TM gives Cs3La3Te5S [Cm] (remark: doubtful) an electron effective mass m* of 0.65 m0.